Calculated properties

The reaction O-BH2* + NH3 → O-BH(NH2)* + H2 (co-reactant's ligand exchange; following O-H* + BH3 → O-BH2* + H2; the grafted B is bonded to one O of the surface) on low-cristobalite SiO2(101) carrying 4.9 single (Q³) SiOH groups per 100 Å² (simulation cell of area 1.63 nm²) was studied in HSE06-D3(BJ)//r2SCAN+rVV10 with a CCSD(T) cluster correction (remark: r2SCAN+rVV10 missed its lab check on barriers), where its activation energy Ea measured from the adsorbed state equals 1.34 eV, its E(TS) − E(separated reactants) equals 0.08 eV and its E(TS) − E(adsorbed products) equals 1.36 eV.

Within detailed balance with unit sticking on r2SCAN+rVV10//rev-vdW-DF2, TiCpCl3 adsorbed on Si/Ti-terminated C54-TiSi2(131) (axes a < b < c) (remark: the same calculation in rev-vdW-DF2 missed its lab check on binding energies; some starts fell apart, so it may be short-lived) is found to have a desorption rate constant at 200 °C, log10(k/s⁻¹) of -12.1, a desorption rate constant at 300 °C, log10(k/s⁻¹) of -6.9 and a desorption rate constant at 400 °C, log10(k/s⁻¹) of -3.3.

Within DFT (PBEsol), polar orthorhombic (Pca21) Hf0.5Zr0.5O2 with La on 6.25% of the cation sites and P on 6.25% of the cation sites (stress-free, one Hf14Zr14La2P2O64 SQS, most favourable unconstrained ferroelectric reversal path identified in a cell of 32 f.u.) (remark: not checked against measurements; the polar phase is strongly distorted; a more distorted form of the stress-free polar phase is lower; the path passes a structure below both polar states; its saddle is one of uniform reversal) is found to have a ferroelectric switching energy barrier of 4.4 meV per formula unit.

Within ωB97M-V/SMD//B3LYP-D4, the second transition state in the aqueous cleavage of the Zn-O bond of Zn(OH)(H2O)2-OZn(OH)(H2O)2 (a cluster model of an oxide of In, Ga, Zn or Sn, such as IGZO or ITO) by HCl (3 further explicit waters, etchant at 1 mol/L, its parts already together, a path on which the metal first binds the new group; at this point: Zn-O breaks) is found to have a Wiberg bond order between the central Zn and the leaving O of 0.05, an IAO atomic charge at the Zn centre of 1.52 e and an IAO-derived partial atomic charge on the O being displaced of -1.05 e.

Within rev-vdW-DF2, the band of the rock of CH3 bonded to Si (the 3rd highest in wavenumber of 3 such; one mode per cell) at the reacting site after the step O-H* + SiMe3Cl → O-SiMe3* + HCl on OH-covered monoclinic HfO2(-111) (2.3 terminal OH nm⁻², 2.3 bridging OH nm⁻²) (simulation cell of 1.3 nm²) (remark: not checked against measurements; the product may have lower forms) is found to have an integrated IR absorption intensity per cell, polarised along the surface normal of 0.0 km/mol.

Within r2SCAN with semicore states, a Ga atom (bonded to 4 O at 1.83 to 1.89 Å) in amorphous Ga-Zn oxide (Ga:Zn = 2:1) (defect-free, quenched sample 4) (remark: such values missed their lab check; a learned potential made the glass) is found to have a ⁷¹Ga quadrupole coupling C_Q (eQV_zz/h) of 20.3 MHz.

An ordered monolayer of the phosphonic acid C6H2F5O3P (R-PO(OH)2 → RPO3H* + H*, R = pentafluorophenyl, H* on a surface anion) on adsorbate-free AlN(10-10) (Γ = 4.32 molecules nm⁻², 2/cell) was studied in r2SCAN+rVV10 on rev-vdW-DF2 geometries (remark: not checked against measurements; protons moved, so the layer isn't quite the equation's product; the molecules pull a cation off the surface, and may etch it), where its per-molecule reaction energy ΔEr (from the uncoated surface and gaseous reactant, ΔEr < 0 favorable) equals -6.36 eV.

Within hybrid DFT (HSE06), Ti on Ga's site with added H near the interface of amorphous Al2O3 on β-Ga2O3(-201) (2.3 Å inside β-phase Ga2O3 from interface #1) (remark: one site in one model; its depth differs with its charge; not checked against measurements) is found to have an Eb(H) at constant q = +1 (vs. free H atom, Eb > 0 means bound) of 1.89 eV, an Eb(H) at constant q = 0 (vs. free H atom, Eb > 0 means bound) of 0.61 eV, a binding energy (positive if bound) relative to a free H atom (Fermi level at the VBM of β-Ga2O3) of 5.25 eV, a binding energy (positive if bound) relative to a free H atom (Fermi level at mid-gap of β-Ga2O3) of 3.15 eV and a binding energy (positive if bound) relative to a free H atom (Fermi level at the CBM of β-Ga2O3) of 1.24 eV.

Within r2SCAN ΔSCF, Se(Zn) in zinc-blende ZnSe [F-43m, cubic] (charge 0, atom: Zn with 4 Se at 2.37 to 2.49 Å, 4.7 Å from the defect) (remark: such values missed their lab check, which had only other elements) is found to have a change in zinc 2p binding energy from its perfect-crystal value of -0.26 eV, a Zn 2p initial-state CLS vs. defect-free bulk of -0.25 eV and a screening contribution to the Zn 2p binding-energy shift with respect to the pristine crystal of -0.01 eV.

Within HSE06 on r2SCAN geometries, an In atom (bonded to 6 O; to 5 O without the defect; 2.50 Å from the defect) at interstitial H (charge -1; as a hydroxyl; nearest metals Zn at 2.5 Å, In at 2.5 Å, Zn at 2.5 Å, In at 2.6 Å and Zn at 2.6 Å) in a-InGaZnO4 model prepared by cooling at 3 K/ps (remark: such values missed their lab check, which had only other elements; a learned potential made the glass; it may ionize in a larger cell; metals trap two of the electrons, and in HSE06 such forms are almost never as stable as charge +1; includes a lasting rearrangement of the glass) is found to have a ¹¹⁵In nuclear quadrupole coupling constant (C_Q) of -197 MHz.

Y(Al)-Cl(O) in sapphire (Al2O3) (charge +2, spin 1/2, about C1 symmetry, nucleus: O with 3 Al at 1.87 to 2.00 Å, with the most spin) was studied in DD-PBE0 on HSE06 geometries, where its ¹⁷O isotropic hyperfine coupling constant equals -51.8 MHz, its ¹⁷O anisotropic HFCC A_aniso (A∥ = A_iso + 2A_aniso) equals -115 MHz, its electric quadrupole interaction constant eQV_zz/h of O-17 equals -12.3 MHz and its Voronoi atomic spin population ρ equals 0.715 electrons.

Al(Y)-Al(Y) in cubic Y2O3 (charge -1, spin 1/2, on the Y site with 6 O at a mean 2.28 Å and the Y site with 6 O at a mean 2.28 Å, about C1 symmetry, nucleus: Y with 6 O at 2.27 to 2.35 Å, 3.8 Å from the atom with the most spin) was studied in PBEsol on HSE06 geometries, where its Voronoi atomic spin population ρ equals 0.092 electrons.

Within rev-vdW-DF2//r2SCAN+rVV10, the reaction Cl(g) → Cl(surface) on ZrN (100) surface, bare before adsorption, with 9.5 × 10¹⁴ Cl atoms/cm² adsorbed (cell area 0.84 nm²) (remark: not checked against measurements) is found to have an integral reaction energy at this coverage, averaged from zero coverage of -4.03 eV.

Within r2SCAN+rVV10, the band of the symmetric N-H stretch of NH2 bonded to Si (one mode per cell) at the reacting site after the step N-H* + Hf(NMe2)4 → N-Hf(NMe2)3* + HNMe2 on NH2/NH-terminated β-Si3N4(0001) (6.0 NH2 nm⁻², 6.0 NH nm⁻²) (simulation cell of 1.5 nm²) (remark: the product may have lower forms) is found to have an average length of the bonds undergoing the stretching vibration of 1.013 Å and a Cartesian interatomic force constant along the bond of 41.3 eV/Å².

Within hybrid DFT (HSE06), Os on Ge's site in rutile GeO2 [P42/mnm] (charge +1, spin 3/2, about D2h symmetry, nucleus: O with 2 Ge at 1.89 Å and 1 Os at 1.94 Å, 1.94 Å from the atom with the most spin, mean of 2 alike) (remark: the ground state is unsure) is found to have a p-orbital spin population in the atom's PAW sphere of 0.059 electrons.

an added argon atom in amorphous MoN (mean of the model structures) was studied in r2SCAN on a learned potential's geometries (remark: a learned potential made the glass; too high, as those sites weren't relaxed in DFT), where its median relative energy of the remaining sites above the ground-state site equals 4.86 eV.